DFT results

rev-vdW-DF2 gives the Hf(NH3)Br4*-to-Hf(HBr)(NH2)Br3* step over the Hf/N-terminated HfN(100) facet a nitrogen-hydrogen distance in the activated complex (bond being broken) of 2.27 angstrom, a Br–H distance in the transition state, forming bond of 1.45 angstrom, a modulus of the imaginary harmonic frequency of the transition structure on a rigid slab of 180 cm-1, a net adsorbate charge at the transition state from Bader analysis of -0.83 e and a zero-point energy correction to the forward activation energy of -0.18 eV.
rev-vdW-DF2 gives the reaction NH3* + F* → NH2* + HF* on Si-terminated ZrSi2(021) (axes c < a < b) a nitrogen-hydrogen distance in the activated complex (bond being broken) of 1.73 angstrom, a H–F distance in the transition state, forming bond of 0.99 angstrom, a modulus of the imaginary harmonic frequency of the transition structure on a rigid slab of 104 cm-1, a net adsorbate charge at the transition state from Bader analysis of -0.82 e and a zero-point energy correction to the forward activation energy of -0.08 eV.
rev-vdW-DF2 predicts that the reaction CH2NH2* → CH2NH* + H* on Si-terminated Mo5Si3(110) has a nitrogen-hydrogen distance in the activated complex (bond being broken) of 1.45 angstrom, a modulus of the imaginary harmonic frequency of the transition structure on a rigid slab of 1111 cm-1, a net adsorbate charge at the transition state from Bader analysis of -0.88 e and a zero-point energy correction to the forward activation energy of -0.17 eV.
rev-vdW-DF2 predicts that the elementary step NHN* + * → N2* + H* on Ir(100) has a nitrogen-hydrogen distance in the activated complex (bond being broken) of 1.41 angstrom, a modulus of the imaginary harmonic frequency of the transition structure on a rigid slab of 1164 cm-1, a net adsorbate charge at the transition state from Bader analysis of -0.70 e and a zero-point energy correction to the forward activation energy of -0.17 eV.
rev-vdW-DF2 gives *CH3NH2 → *CH3NH + *H on the Si/Ti-terminated Ti5Si3(0001) facet (remark: the program warned about an electronic state) a nitrogen-hydrogen distance in the activated complex (bond being broken) of 1.27 angstrom, a modulus of the imaginary harmonic frequency of the transition structure on a rigid slab of 914 cm-1, a net adsorbate charge at the transition state from Bader analysis of -0.40 e and a zero-point energy correction to the forward activation energy of -0.21 eV.
rev-vdW-DF2 predicts that the elementary step CNH2* + * → CNH* + H* on Pt(111) has a nitrogen-hydrogen distance in the activated complex (bond being broken) of 1.44 angstrom, a modulus of the imaginary harmonic frequency of the transition structure on a rigid slab of 1291 cm-1, a net adsorbate charge at the transition state from Bader analysis of -0.03 e and a zero-point energy correction to the forward activation energy of -0.18 eV.